Computed values

| compound | symmetry | system | measured | functional | remark | result |
|---|---|---|---|---|---|---|
| the transition state of the gas-phase protolysis SiH3N(CH3)2 + HI → SiH2IN(CH3)2 + H2 | - | singlet path | - | ωB97X-D3(BJ) | - | Si-H distance (breaking bond) 1.78 Å; Si-H Mayer bond order (breaking bond) 0.33; H-I distance (breaking bond) 2.18 Å; H-I Mayer bond order (breaking bond) 0.22; Si-I distance (forming bond) 2.96 Å; Si-I Mayer bond order (forming bond) 0.52 |
| single W adatom on a pseudomorphic Mo bilayer on W(110) | - | - | - | PBEsol | not checked against measurements; the added element's arrangement is assumed | hopping diffusion barrier in the easiest direction 0.749 eV |
| one Al adatom on freestanding perfect 1H-WSe$_{2}$ monolayer with the in-plane lattice expanded by 4% biaxially | - | where it lands | - | r2SCAN+rVV10 | the spin state depends on the k-mesh | Hirshfeld moment of Al 0.01 μB; net spin moment 1 μB |
| SiMe3(NHSiMe3) adsorbed on bare β-Mo2N(001) | - | coverage 0.69 per nm², reacted: split into Si2C5H16N (on Mo) and CH3 (on Mo), 1 Si-C bond opened | - | vdW-DF2 | the same calculation in r2SCAN+rVV10 missed its lab check; the surface is metastable, as it has a lower form; other products may be lower | reactive adsorption energy from the gas (negative if exothermic) -0.49 eV |
| O vacancy with 2 of its neighboring O swapped for 2 N, near the a-HfO$_{2}$/a-In$_{2}$O$_{3}$ interface | - | 2.0 Å into the amorphous HfO2 from interface 1 | - | HSE06 | one site in one model | net spin moment (charge state +2) 0.00 μB |
| NiAs-type SnCu | - | - | a = 4.198, c = 5.096 Å (NiAs type, 298 K) | PBEsol | - | lattice constant a 4.1162 Å; lattice constant c 4.9834 Å |
| gas-phase reaction Ir(EtCp)(cod) → IrH(cod) + cyclo[C(CHCH3)CHCHCHCH] | - | cod: 1,5-cyclooctadiene | - | ωB97M-V//PBE0-D3(BJ) | not checked against measurements | reaction enthalpy at 298 K 359.1 kJ/mol |
| ZrB2 | P6/mmm | AlB2-type structure, in shear on (11-22) along [11-2-3], other stresses relaxed | - | r²SCAN | past the first instability in r2SCAN | strain energy (at 21% shear strain) 248.4 meV/atom; strain energy (at 24.5% shear strain) 332.6 meV/atom; strain energy (at 28% shear strain) 426.6 meV/atom; strain energy (at 31.5% shear strain) 528.1 meV/atom; strain energy (at 35% shear strain) 634.8 meV/atom; strain energy (at 38.5% shear strain) 742.0 meV/atom |
| one Ga atom on a free-standing 1H-NbS$_{2}$ monolayer with a top-bottom S vacancy pair at the closest possible separation | - | - | - | RPBE on rev-vdW-DF2 geometries | not checked against measurements | barrier to pass through the sheet from where it lands 1.53 eV |
| 4-formula-unit SrTiO$_{3}$ perovskite supercell with 1 Ta substituted for Ti and 1 N for O | - | lowest arrangement found, stress-free, space group P4 | - | r2SCAN+rVV10 | not checked against measurements | mean bond length of Sr 2.736 Å; shortest bond of Sr 2.612 Å; effective coordination number of Sr 11.0; largest displacement of Sr from its ideal site 0.13 Å; mean bond length of Ti 1.956 Å; shortest bond of Ti 1.855 Å |
| polar orthorhombic (Pca21) ZrO2 with Gd on 6.25% of the cation sites and compensating vacancies on 1.56% of the O sites | - | (111) film at 0% biaxial strain, one quasi-random Zr30Gd2O63 cell, uniform polarization reversal with the polar and spacer layers swapping roles | - | HSE06 on r2SCAN+rVV10 geometries | not checked against measurements | switching barrier 20.2 meV per formula unit |
| B–N bond cleavage in B(OH)$_{2}$-NHSiH$_{3}$ (a cluster model of SiBN) by F⁻ in aqueous solution | - | 3 further explicit waters, etchant at 1 mol/L, associative path | - | r2SCAN-D4/SMD//B3LYP-D4 | this method missed its lab check | Gibbs energy of the fourth transition state relative to the separated reactants (B-N breaks, 25 °C) 59.7 kJ/mol; Gibbs energy of the product complex relative to the separated reactants (25 °C) 8.2 kJ/mol |
| gaseous SiClI3 | - | name: chlorotriiodosilane | - | ωB97M-V without VV10//ωB97X-D3(BJ) | - | dipole moment 0.40 D |
| Si0.5Ge0.5(100), with OH on each dimer's Si and H on its Ge, on alternate sides of the row | - | recoil ejection of GeH from the surface, kick along the outward normal to the group GeH as a whole, which has 1 Ge-Ge and 2 Ge-Si bonds to the surface and whose Ge lies 2.12 Å below the highest atom, 1.22 nm² cell at 0 K, one trajectory after a recoil of 8.166 eV | - | r2SCAN molecular dynamics | - | greatest force pulling the GeH back 4.20 eV/Å; rise of the GeH at the greatest force 1.13 Å; angle of its flight from the normal (as the Ge comes clear) 31 degrees; kinetic energy of its lateral motion (as the Ge comes clear) 0.21 eV; kinetic energy of the slab (as the Ge comes clear) 1.15 eV; largest displacement in the slab (as the Ge comes clear) 2.99 Å |
| pristine Ru(0001) | - | intact adsorbed (benzene)(1,3-cyclohexadiene)ruthenium, coverage 0.99 per nm² | - | r2SCAN on r2SCAN+rVV10 geometries | partly dissociated, with a bond stretched by over 18%; at best metastable, as a reacted form is lower | work function with the adsorbate 3.57 eV |
| (Mg, Ta) co-doped rutile TiO$_{2}$ with 1 Mg and 2 Ta on Ti sites in 16 formula units | - | lowest arrangement found, stress-free, space group Cm, the ideal rutile cell's axes a ≤ b | - | PBEsol | the same calculation in r2SCAN+rVV10 missed its lab check; the rutile cell can't hold a distortion that may lower it; functionals disagree on how polar it is; the cell is polar, so this may be a frozen ferroelectric's response; undoped rutile TiO2 comes out much too soft | soft-mode frequency along a 58 cm-1; soft-mode frequency along b 58 cm-1; soft-mode frequency along c 109 cm-1; soft-mode share of the ionic permittivity along a 0.11; soft-mode share of the ionic permittivity along b 0.11; soft-mode share of the ionic permittivity along c 0.43 |